{"compound": "anti-Ruddlesden–Popper Ba4As2O", "method": "HSE06@PBE", "calculated direct gap E_g,dir [eV]": 1.266}